First-principles data

Calculations on the (11-20) surface of SrAuAs [P-6m2] (8.9 Å film) with PBEsol yield an electron affinity of 3.5 eV.
Calculations on the (110) surface plane of La2RhSn4 [No. 38] (film 6.5 angstroms in thickness) with HSE06 yield an electron affinity of 3.7 eV.